{"compound": "Ti2TaNbO8", "space_group": "Cm", "system": "N substitutional on O (site 1 of 8), site fraction 1/32", "method": "PBEsol+DMFT", "maximum long-time d-shell magnetic moment in the paramagnetic phase [Bohr magnetons]": 0.434, "maximum instantaneous local moment of a d shell [Bohr magnetons]": 1.421}
{"compound": "TiCoGeSi", "space_group": "Pmn21", "method": "PBEsol+DMFT", "maximum long-time d-shell magnetic moment in the paramagnetic phase [Bohr magnetons]": 0.118, "maximum instantaneous local moment of a d shell [Bohr magnetons]": 1.639, "mass enhancement m*/m": 1.242}